Simulation summary

NiTa in P4/nmm, tetragonal by DFT-HSE06 => density of states N(E) averaged over approximately EF ± 0.4 eV 0.394 states/eV per atom
Zn2Fe (0 0 1) surface in Cmcm, orthorhombic, 4.2 Å film by HISS => computed band gap 0.0 eV
NiTaGe in Pnma, orthorhombic by r²SCAN+rVV10 => density of states N(E) averaged over approximately EF ± 0.4 eV 0.517 states/eV per atom
Ni4MnCe in F-43m, cubic, Y-for-Ce substitution, 1 in 4 by TM => density of states N(E) averaged over approximately EF ± 0.4 eV 0.889 states/eV per atom, spin polarisation near the Fermi level -36.97 %, total spin moment per cell 20.02 Bohr magnetons, largest on-site spin moment 3.835 Bohr magnetons